Simulation summary

MgIr4 (space group I4/m, tetragonal) by r²SCAN -> N(EF) with SOC 0.59 per eV per atom, atomisation energy per atom including spin-orbit effects 5.61 eV atom⁻¹
ZrTi2Te (space group Cmcm, orthorhombic) by r²SCAN -> N(EF) with SOC 0.70 per eV per atom
Hf5MoN6 (space group C2/m, monoclinic) by r²SCAN -> N(EF) with SOC 0.37 per eV per atom
Hf2ZnAl3 (space group P6_3/mmc, hexagonal) by r²SCAN -> N(EF) with SOC 0.45 per eV per atom, atomisation energy per atom including spin-orbit effects 4.53 eV atom⁻¹
CaAu4Zn (space group Cmcm, orthorhombic) by r²SCAN -> N(EF) with SOC 0.35 per eV per atom
PdPtAuSn (space group I-4m2, tetragonal) by r²SCAN -> N(EF) with SOC 0.51 per eV per atom
Na2Cr2TiTe6 (space group C2/m, monoclinic) by r2SCAN+rVV10 -> N(EF) with SOC 0.16 per eV per atom
YGaPo2 (space group R-3m) by r2SCAN+rVV10 -> N(EF) with SOC 0.02 per eV per atom
La2RhIr3Sn4 (space group P-4m2) by r²SCAN -> N(EF) with SOC 0.57 per eV per atom
MnPd5Au2 (space group I4/mmm, tetragonal) by r²SCAN -> N(EF) with SOC 0.59 per eV per atom
In3SnBi (space group P2_1/m, monoclinic) by r2SCAN+rVV10 -> N(EF) with SOC 0.39 per eV per atom
CaPtSn3 (space group I4mm, tetragonal) by r²SCAN -> N(EF) with SOC 0.27 per eV per atom